| crystal | space group | functional | lowest optical phonon at the zone centre (negative if imaginary) [cm⁻¹] |
|---|---|---|---|
| SrGaP | Pnma, #62 | SevenNet-l3i5 (machine-learned potential) | 59.63 |
| Y<sub>3</sub>NiIn<sub>5</sub> | P-62m, #189 | PET-OMat-S (machine-learned potential) | 76.99 |
| CdHg2Zn2Te5 | I-4m2 | PET-OMAD-S (machine-learned potential) | 16.90 |
| Ti<sub>6</sub>RhCu | I4/mmm, #139 | PET-MAD-S 1.6 (machine-learned potential) | 90.34 |
| Au5CuBi4 | I4 | DFT (PBEsol) | 37.35 |
| MgMn<sub>2</sub>F<sub>6</sub> | R-3, #148 | DFT (PBEsol) | 116.2 |
| ordered W<sub>0.5</sub>Mo<sub>0.5</sub>Si | P4mm, #99 | DFT (PBEsol) | 198.3 |
| Zr<sub>2</sub>Co<sub>2</sub>Sn | Cmmm, #65 | DFT (PBEsol) | 93.31 |